Simulation summary

1. TiNiSi2 (P4/mmm), Fe substituting for Ni, 1 in 8: DFT-PBEsol DOS near EF (about ±0.4 eV) 0.547 states/eV per atom, DOS spin polarization near EF -0.98 %, total spin magnetic moment of the cell 0.994 μB, maximum atom-resolved spin moment 1.004 μB
2. trigonal As1 Cl1 Mg2 (P3m1), Si_As, biaxially strained by -1.2% in the ordered crystal's own (0001) plane, 1 out of 9: PET-MAD-S 1.6 (machine-learned potential) ΔE_sub 2.65 eV
3. Tl2Ga2Se2TeS (Fmm2): DFT-PBE average volume per atom 28.6 Å^3/atom
4. HfSiO4 (F-43m), (110) surface, 8.7 Å film: DFT-PBEsol surface energy per unit area 1.60 J/m2
5. trigonal Ge1 Se1 Sn2 Te2 (P3m1): DFT-r2SCAN harmonic mean of the directional hole effective masses 0.223 m0
6. CrB-type tantalum monoboride, B_i×, Ta-rich case, periodic cell with 28 atoms: rev-vdW-DF2 (remark: doubtful: it includes the strain energy of another functional's geometry) formation energy E_f 5.69 eV
7. In3PAsSb (Imm2), (100) surface, 6.6 Å film: DFT-PBE ionization potential (IP) 4.67 eV
8. trigonal S1 Te1 W1 (P-3m1), I_Te, biaxially strained by -2.25% in the ordered crystal's own (0001) plane, 1 out of 8: PET-OMat-S+D3(BJ) (machine-learned potential) ΔE_sub 0.72 eV
9. Ca2MgCdN2I2 (Cmm2), neutral Mg-on-Ca antisite, 32-atom cell, from the pure elements: DFT-r2SCAN (remark: doubtful: it includes the strain energy of another functional's geometry) formation energy E_f 0.70 eV
10. rhombohedral Sb2 Se2 Te1 (R-3m), Ge_Sb, biaxially strained by +3% in the ordered crystal's own (0001) plane, 1 out of 14: PBE+D3(BJ) unit-cell edge length a 4.232 angstrom, c lattice constant 27.78 angstrom, ⟨d⟩ from the doped site to its 6 NNs 2.993 angstrom, relative change in volume per atom -0.665 %
11. hexagonal Co1 Cu1 (P63/mmc), (10-10) surface plane, t_film = 6.5 Å: MEAM (force field) surface energy per unit area 1.56 J/m2
12. trigonal C1 N1 Ti1 W1 (P3m1), (11-20) surface plane, t_film = 8.6 Å: DFT-PBEsol work function Φ 4.25 eV